crystal; symmetry; case; theory; defect formation enthalpy ΔHf [eV]
Sb6S2Se3Te4; P1, triclinic; neutral vacancy on the Se sublattice (site 2 of 3), 30-atom cell, from the pure elements; rev-vdW-DF2; 1.4
Ir7Fe; Fm-3m, cubic; neutral H interstitial, 32-atom cell, Ir-rich; GGA-PBEsol; 0.6